r²SCAN-D4//ωB97X-D3(BJ) gives the gas-phase dissociative electron attachment e⁻ + CuH(hfac) → CuH⁻ + hfac (hfac: hexafluoroacetylacetonato) (remark: not checked against measurements) a minimum energy thermochemically required for the reaction at 0 K of 2.55 eV.

r2SCAN predicts that a Si-centred dangling bond with mixed Si₂O back-bonding near SiO2 on Si-strained Si0.75Ge0.25(001) (0.7 Å into the Si0.75Ge0.25 from interface 2, total charge +1, reaction: Si-H + H in a bond of the channel → bare Si + H2) (remark: one path at one site in one model; the H2 is bound to the site; the same calculation in HSE06 missed its lab check) has an E_a,fwd of 0.99 eV, a reverse activation energy of 0.57 eV and a total-energy change from initial to final state of 0.43 eV.

r²SCAN+rVV10 predicts that the reaction Si-H* + Hf(OMe)4 → Si-Hf(OMe)3* + MeOH (ligand exchange on a hydrogen-ended surface) on Si(100)-(2×1), with one H on each dimer atom (1.18 nm² cell) (remark: not checked against measurements) has an adsorption energy prior to reaction, negative for binding of -0.49 eV, a reaction energy after desorption of the gaseous product, relative to the separated reactants of 0.78 eV, an E(adsorbed products) − E(separated reactants), before desorption of -0.08 eV and an E_des of the gaseous product of 0.85 eV.

PBEsol ΔSCF on r²SCAN+rVV10 geometries predicts that a C atom (in C9H17N2Zr; bonded to 3 H and N; one of 4 alike) of reacted ZrCp(NMe2)3 (split into C9H17N2Zr (on O and Zn) and C2H6N (on Ga)) on bare, unpassivated amorphous InGaZnO4 (surface coverage 0.86 nm⁻²) (remark: not checked against measurements; one small patch, and a learned potential made the glass; other products may be lower) has a shift in C 1s binding energy from that of C bonded to 3 H and N in tris(dimethylamido)cyclopentadienylzirconium vapour of 0.49 eV.